Within r2SCAN+rVV10, SiH₂Cl₂ on fluorinated α-Al₂O₃(1-102) (8.2 terminal and 8.2 bridging F per nm²) (non-dissociative adsorption, θ = 0.82 nm⁻²) (remark: the surface is metastable, as it has a lower form) is found to have a shortest nonbonded distance from Si of the adsorbed species to F of the substrate surface of 3.16 Å, a largest Si-Cl bond length change upon adsorption of 0.007 Å and a largest Si-H bond length change upon adsorption of -0.001 Å.